Simulation summary

1. Sn5GeSe6 (C2/m), neutral Sn-on-Se antisite defect (Sn_Se) (site 1 of 2), 36-atom cell, from the pure elements: DFT (PBEsol) (remark: doubtful: the cell's symmetry or starting geometry may have kept it from a lower structure) defect formation energy 1.66 eV
2. Sr2Cu4GeP3 (P-4m2): HISS N(E) within ~0.4 eV of EF 0.224 states/eV per atom